First-principles data

fragmentation of an isolated SiH₂(SH) molecule into SiH₂⁻ and SH upon electron attachment | ωB97M-V//ωB97X-D3(BJ) (remark: not checked against measurements) | thermochemical threshold energy at 0 K 1.77 eV